First-principles data

When a 2D sheet of ZnSnSSe (uniaxial strain of +2% in the sheet plane, transverse to the shortest primitive vector) is calculated with LAK, the calculated band gap is 0.63 eV.